Computed values

C15 Zn2Hf, -0.8% equibiaxial strain in (001); PBEsol; ρ_calc: 10.97 g/cm^3; avg. NN distance r_NN: 2.684 Å; minimum distance from Zn to its nearest neighbors: 2.536 Å; maximum first-shell Zn–neighbour separation r_max: 2.555 Å; out-of-plane strain ε_⊥ for the (001) orientation: 0.634 %
rhombohedral tetraaluminium tricarbide (#166), under 4 GPa; PBEsol; Voigt–Reuss–Hill shear modulus: 118.2 GPa; isotropic Young's modulus in the Voigt–Reuss–Hill (VRH) scheme: 291.2 GPa; C11: 352.6 GPa; C12: 135.8 GPa; C13: 63.56 GPa
B1 common salt, under 6 GPa; HSE06@PBE; computed minimum direct band gap: 7.242 eV; vs expt.: NaCl (Fm-3m) at ambient pressure: band gap = 9.1 eV
CuAu-ordered Ga0.5Al0.5As (#115), +2.4% equibiaxial strain in (110); HSE06; computed electronic band gap: 1.6 eV